Simulation summary

AgInGeSe$_4$ (I$\bar{4}$) | r2SCAN+rVV10 | shortest Ge–Se distance: 2.37 Å | shortest In–Se distance: 2.60 Å | shortest Ag–Se distance: 2.63 Å